First-principles data

Crystal  Symmetry  System  Method  Acceptor ionization energy (−/0) [eV]  (−/0) defect level below the bottom of the conduction band [eV]
orthorhombic CaYCuTeSe2  Cmcm, #63  Li_Ca  r2SCAN+rVV10 with HSE06 band edges  0.03  1.44